First-principles data

crystal, space group, method, remark, net magnetization [Bohr magnetons per atom]
CeZr3NbN5, R3m, r²SCAN, -, 0.00
trigonal V2O5, P-3m1, r²SCAN, -, 0.00
NiHfS2, P63mc, r²SCAN, -, 0.00
orthorhombic CaEuAuN, Cmcm, r²SCAN, -, 0.00
monoclinic LiMnGaF7, Cc, r²SCAN+U, the magnetic order is undecided, 0.40
orthorhombic CaAuIn, Pnma, r²SCAN, -, 0.00
LaLu3O6, R3, r²SCANh, -, 0.00
tetragonal Ti2F7, I4/mmm, r²SCAN+U, the magnetic order is undecided, 0.11
Nb2Rh, I4/mcm, PBE, -, 0.00
tetragonal LaIr2Sn2, P4/nmm, r²SCAN, -, 0.00
Ti2O2N, Pnma, PBE, -, 0.00
hexagonal ordered Cs0.5Na0.5O, P63/mmc, r²SCAN, -, 0.00
monoclinic Cr3O2F4, P21/c, r²SCAN+U, -, 0.00
orthorhombic BiCd2VO6, Cmc21, r²SCAN, -, 0.00
hexagonal NaCu2W2Cl9, P-6, r²SCAN, -, 0.00
cubic BaRu4Sb12, Im-3, r²SCAN, -, 0.00